Calculated properties

Formula; Symmetry; Theory; Remark; net spin moment [μB per atom]
NaOsAsO6; P312; r2SCAN; -; 0.00
Dy-Pt-Au-In compound DyPtAuIn; R-3m; PBE; 4f moments left out; 0.00
titanium vanadium rhodium arsenide (Ti2VRh3As3); I-4m2; PBE; -; 0.11
thallium cadmium tin telluride (Tl2CdSnTe4); I-42m; HSEsol; -; 0.00